Simulation summary

a Ge dangling bond (backed by two Ge and one Si) near the interface of SiO2 on relaxed Si0.25Ge0.75(001), 0.5 Å into the Si0.25Ge0.75 from interface 2, total charge 0, reaction: Ge-H → bare Ge + H in a nearby bond
functional: r²SCAN + harmonic transition-state theory
remark: one path at one site in one model; more than one step, with one saddle converged; only H's modes are counted; no tunnelling; the same calculation in HSE06 missed its lab check
kinetic isotope effect on the reverse rate constant, kH/kD, at 125 °C: 1.6
kinetic isotope effect on the reverse rate constant, kH/kD, at 400 °C: 1.5

gallium arsenide (GaAs) (space group F-43m), ordered substitutional alloy with Bi occupying 1/8 of the As sites, Ga8As7Bi (F-43m), uncharged cell, stretched in the [111] direction with all other strains free to relax
functional: r2SCAN
ε_trans along [1-10] at ε_axial = +1%: -0.2 %
ε_trans along [1-10] at ε_axial = +2.5%: -0.4 %
ε_trans along [1-10] at ε_axial = +5%: -0.7 %
ε_trans along [1-10] at ε_axial = +7.5%: -1.0 %
ε_trans along [1-10] at ε_axial = +10%: -1.2 %
ε_trans along [1-10] at ε_axial = +12.5%: -1.3 %